Simulation summary

We ran rVV10 on Tl$_{2}$HfSe$_{3}$ (thallium hafnium selenide) (No. 11) (remark: doubtful) and found that its electron effective mass m* is 0.62 m_e. When LiLuSTe (No. 156) is calculated with DFT-LDA (remark: doubtful), the electron effective mass m* is 0.70 m_e. When an atomically thin sheet of TiSnPtS$_{6}$ (titanium tin platinum sulfide) (No. 8) (2-layer slab) is calculated with DFT-LDA (remark: doubtful), the electron effective mass m* is 2.25 m_e. We ran BEEF-vdW on Al$_{5}$GaSi$_{6}$P$_{6}$ (No. 8) (remark: doubtful) and found that its electron effective mass m* is 0.36 m_e. We ran r2SCAN meta-GGA on Cd$_{2}$GaNO$_{2}$ (No. 36) and found that its electron effective mass m* is 0.11 m_e. When Mg$_{2}$MnI$_{4}$Br$_{2}$ (No. 12) is calculated with r²SCAN+rVV10, the electron effective mass m* is 1.41 m_e. When MgAgInSe$_{3}$ (magnesium silver indium selenide) (No. 8) is calculated with SCAN, the electron effective mass m* is 0.12 m_e. When Cd6S2Se3Te (P31m) is calculated with DFT (PBEsol), the electron effective mass m* is 0.07 m_e.